DFT results

amorphous TiO2 surface with an OH density of 4.1 nm⁻², reaction O-H* + HfCpCl3 → O-Hf(C5H5)Cl2* + HCl (HfCpCl3 = trichloro(cyclopentadienyl)hafnium), 1.46 nm² cell; rev-vdW-DF2//r2SCAN+rVV10 (remark: not checked against measurements; one patch of a glass that a learned potential made); reaction energy before product desorption, relative to the separated reactants -1.05 eV; reaction energy from the separated reactants to the separated products -0.61 eV; desorption energy E_des of the gas-phase product 0.43 eV
surface reaction CH3C(O)CHC(CH2)O(ads) + O(ads) → CH2C(O)CHC(CH2)O(ads) + OH(ads) on Ni(111); rev-vdW-DF2 (remark: not checked against measurements); reaction energy at infinite separation of the adsorbed species 0.19 eV
disordered RuO2 on Ru(0001) with an OH density of 3.8 nm⁻² (ruthenium native-oxide model), reaction O-H* + Ru(tmm)(CO)3 → O-Ru(CO)3(tmm·H)* (Ru(tmm)(CO)3 = tricarbonyl(trimethylenemethane)ruthenium) at a full inhibitor layer of bis(dimethylamino)dimethylsilane (bound by SiMe2(NMe2)2 + H* → SiC4H12N* + C2H7N; 1.9 per nm²), 1.57 nm² cell; optB88-vdW//r2SCAN+rVV10 (remark: not checked against measurements; its electronic state is in doubt; one patch of a glass that a learned potential made; other bonds change too); reaction energy before product desorption, relative to the separated reactants 0.57 eV
the reaction CH3CCHC(CH3)O* + O* → CH3CCHC(CH2)O* + OH* on Mo(110); rev-vdW-DF2 (remark: not checked against measurements); reaction energy at infinite separation of the adsorbed species 0.56 eV
amorphous HfO2 surface with an OH density of 6.7 nm⁻², reaction O-H* + Hf(MeCp)2Me(OMe) → O-Hf(MeCp)2(OMe)* + CH4 (Hf(MeCp)2Me(OMe) = methoxo(methyl)bis(methylcyclopentadienyl)hafnium) at a full inhibitor layer of trimethoxy(propyl)silane (bound by Si(nPr)(OMe)3 + H* → SiC5H13O2* + CH4O; 2.5 per nm²), less one molecule per cell,, 1.19 nm² cell; r2SCAN+rVV10 (remark: not checked against measurements; one patch of a glass that a learned potential made); reaction energy before product desorption, relative to the separated reactants -1.27 eV; reaction energy from the separated reactants to the separated products -1.31 eV
reaction Ru(C2H5)Cp(CO)2* → Ru(C2H5)(CO)2* + (Cp)* on Ru(0001); rev-vdW-DF2 (remark: this method puts whole depositions too far uphill); reaction energy at infinite separation of the adsorbed species -1.27 eV
amorphous SiO2 with 4.1 OH per nm², carrying the product of O-H* + Mo(C6H6)2 → O-Mo(C6H6)(C6H6·H)*, reaction Mo(C6H6)(C6H6·H)* + H2 → Mo(C6H6·H)(H2)* + C6H6 (with further changes of bonds, with the co-reactant's H-H bond parted), 1.45 nm² cell; optB88-vdW//r2SCAN+rVV10 (remark: not checked against measurements; one patch of a glass that a learned potential made; other bonds change too; the precursor's own reaction is doubtful; the slab has a lower form); reaction energy from the separated reactants to the separated products 1.32 eV
amorphous Si3N4 with 4.3 NH2 and 4.3 NH per nm², reaction Mo(MeCp)(CO)2(NO) → Mo(MeCp)(CO)(NO)* + CO (Mo(MeCp)(CO)2(NO) = dicarbonyl(methylcyclopentadienyl)(nitrosyl)molybdenum) at a full inhibitor layer of acetylacetone (enol) (bound by Hacac + NH2* → C5H7O2* + NH3; 3.4 per nm²), less one molecule per cell,, 1.16 nm² cell; r2SCAN+rVV10 (remark: not checked against measurements; its edge-sharing tetrahedra may be unusually reactive; one patch of a glass that a learned potential made; the slab has a lower form); reaction energy before product desorption, relative to the separated reactants 1.16 eV; reaction energy from the separated reactants to the separated products 1.41 eV
conversion of adsorbed Ti(NH2)I4 and adsorbed hydrogen into adsorbed Ti(NH2)I3 and adsorbed HI on N/Ti-terminated TiN(100); optB88-vdW//rev-vdW-DF2 (remark: this method puts whole depositions too far uphill); reaction energy at infinite separation of the adsorbed species 0.24 eV
H* + MoCl5* → HCl* + MoCl4* on Si-terminated Mo3Si(110); RPBE//rev-vdW-DF2 (remark: this method puts whole depositions too far uphill); reaction energy at infinite separation of the adsorbed species 0.42 eV
OSG (SiCOH) with a Si-CH2-Si to Si-O-Si ratio of 1:3 (Si32C16O48H32 cell), reaction Si-O + H2 → Si-H + H-O of one molecule with one Si-O bond, at one 1.63 Å bond picked as typical, with the attacked Si bonded to 4 O, and the leaving O to 2 Si at an angle of 128° to the bond; r2SCAN+rVV10 (remark: this method missed its lab check on reaction energies; the glass is a bond-switching model); reaction energy ΔE referenced to the isolated molecule and the bare glass, negative if favorable 1.88 eV
(2×1)-reconstructed Si0.5Ge0.5(100) with each dimer atom capped by one H, reaction Si-H* + aniline → Si-NHPh* + H2, 1.22 nm² cell; rev-vdW-DF2//r2SCAN+rVV10 (remark: not checked against measurements; one random arrangement of the alloy); reaction energy before product desorption, relative to the separated reactants -0.50 eV; reaction energy from the separated reactants to the separated products -0.44 eV; desorption energy E_des of the gas-phase product 0.06 eV
CH3NH(a) → CH3(a) + NH(a), θ-CuAl2(001), Al termination; rev-vdW-DF2 (remark: not checked against measurements); reaction energy at infinite separation of the adsorbed species -0.88 eV
amorphous Al2O3 surface with an OH density of 7.2 nm⁻², reaction O-H* + B2H6 → O-B2H5* + H2, 1.11 nm² cell; rev-vdW-DF2//r2SCAN+rVV10 (remark: not checked against measurements; one patch of a glass that a learned potential made; other bonds change too; the slab has a lower form); reaction energy before product desorption, relative to the separated reactants -0.70 eV; reaction energy from the separated reactants to the separated products -0.61 eV; desorption energy E_des of the gas-phase product 0.09 eV
Si(100)-2×1 fully covered by H–Si–Si–OH dimers with the same orientation along the row, reaction MoO2Cl2 → MoOCl2(H)* + O* (in which the surface's Si-Si bond parts, with what it took from the surface in brackets), 1.18 nm² cell; HSE06-D3(BJ)//r2SCAN+rVV10 (remark: not checked against measurements; other bonds change too); reaction energy before product desorption, relative to the separated reactants -2.48 eV
bare Cu(111), reaction Si2Cl6 → Si2Cl5* + Cl*, 0.88 nm² cell; r2SCAN+rVV10 (remark: not checked against measurements); energy change from isolated reactants to adsorbed products, surface annealed -1.99 eV
Al(CH3CH(CH2)CH3)_ads + H_ads → Al_ads + CH3CH(CH3)CH3_ads on an Al3Sc(111) slab with a mixed Al/Sc top layer; r2SCAN+rVV10//rev-vdW-DF2 (remark: this method puts whole depositions too far uphill); reaction energy at infinite separation of the adsorbed species 0.21 eV
reaction Ni(EtCp)2* + H* → Ni(EtCp)* + EtCpH* on Al/Ni-terminated NiAl(110), EtCpH: 1-ethylcyclopentadiene; RPBE//rev-vdW-DF2 (remark: this method puts whole depositions too far uphill); reaction energy at infinite separation of the adsorbed species -0.84 eV
reaction Ti(CH3CH(CH2)CH3)CpCl2* → Ti(CH3C(CH2)CH3)CpCl2* + H* on Al-terminated Al3Ti(110); optB88-vdW//rev-vdW-DF2 (remark: this method puts whole depositions too far uphill); reaction energy at infinite separation of the adsorbed species 0.45 eV
Si2Cl6* dissociation to 2 SiCl3* on the Si termination of NiSi2(111); r2SCAN+rVV10//rev-vdW-DF2 (remark: not checked against measurements); reaction energy at infinite separation of the adsorbed species -1.57 eV
reaction CH3CH2CH2(a) → CH3CHCH2(a) + H(a) on δ-Ni2Si(100), Ni termination, b < a < c axis convention; optB88-vdW//rev-vdW-DF2 (remark: not checked against measurements); reaction energy at infinite separation of the adsorbed species -0.23 eV
reaction Rh(MeCp)(chd)* + O* → Rh(chd)* + cyclo[C(CH3)(O)CHCHCHCH]* on Rh(211), chd: 1,3-cyclohexadiene; RPBE//rev-vdW-DF2 (remark: this method puts whole depositions too far uphill); reaction energy at infinite separation of the adsorbed species -1.22 eV
Rh(PF3)3* → Rh(PF3)2* + PF3* on Si-terminated RhSi(011) (MnP-type, b < a < c); rev-vdW-DF2 (remark: this method puts whole depositions too far uphill); reaction energy at infinite separation of the adsorbed species -0.40 eV
bond cleavage in MoO2(NH2)Br2* yielding MoO2(NH2)Br* and Br* on the Mo/N-terminated (001) facet of β-phase Mo2N; r2SCAN+rVV10//rev-vdW-DF2 (remark: this method puts whole depositions too far uphill); reaction energy at infinite separation of the adsorbed species -1.35 eV
Ni(CH2CHCH2)(CH2CHCH)* dissociation into Ni(CH2CHCH2)* and CH2CHCH* on the Ni/Si-terminated NiSi(111) surface; r2SCAN+rVV10//rev-vdW-DF2 (remark: this method puts whole depositions too far uphill); reaction energy at infinite separation of the adsorbed species -0.68 eV
bare W(110), reaction Zr(NMe2)4 → C8H23N4Zr* + H* (by C-H scission; Zr(NMe2)4 = tetrakis(dimethylamido)zirconium) at a full inhibitor layer of aniline (bound by aniline → C6H6N* + ½ H2; 2.0 per nm²), less one molecule per cell,, 1.48 nm² cell; r2SCAN+rVV10 (remark: not checked against measurements); reaction energy before product desorption, relative to the separated reactants -3.98 eV
the reaction Co(acac)3* → Co(acac)2* + acac* on Co/Si-terminated CoSi(100), acac: acetylacetonate; optB88-vdW//rev-vdW-DF2 (remark: this method puts whole depositions too far uphill); reaction energy at infinite separation of the adsorbed species -1.61 eV
F-transfer step from adsorbed SiF4 to the Ir(111) surface, SiF4* → SiF3* + F*; RPBE//rev-vdW-DF2 (remark: not checked against measurements); reaction energy at infinite separation of the adsorbed species 0.77 eV
amorphous InGaZnO4 surface with an OH density of 6.9 nm⁻², reaction Ru(EtCp)2 → Ru(EtCp)* + EtCp* (Ru(EtCp)2 = bis(ethylcyclopentadienyl)ruthenium), 1.16 nm² cell; HSE06-D3(BJ)//r2SCAN+rVV10 (remark: not checked against measurements; one patch of a glass that a learned potential made; the slab has a lower form); reaction energy before product desorption, relative to the separated reactants 0.67 eV
PSG with a 1:8 P:Si atomic ratio (modeled as Si32P4O74), reaction P=O + HF → P(F)-OH of one molecule with one P=O bond, at one 1.45 Å bond picked as typical, with the attacked P bonded to O at 1.45, O at 1.57, O at 1.57 and O at 1.58 Å, and the double bond's O to 1 P; PBE0-D3(BJ) on r2SCAN+rVV10 geometries (remark: the same calculation in r2SCAN+rVV10 missed its lab check on reaction energies; the glass is a bond-switching model); reaction energy ΔE referenced to the isolated molecule and the bare glass, negative if favorable 0.12 eV
the reaction HfNCl3* → HfNCl2* + Cl* on Hf/N-terminated HfN(100); RPBE//rev-vdW-DF2 (remark: this method puts whole depositions too far uphill; the program warned about an electronic state); reaction energy at infinite separation of the adsorbed species 0.18 eV
reaction MoH* + H* → Mo* + H2* on Si-terminated hexagonal MoSi2(10-11); optB88-vdW//rev-vdW-DF2 (remark: this method puts whole depositions too far uphill); reaction energy at infinite separation of the adsorbed species 0.54 eV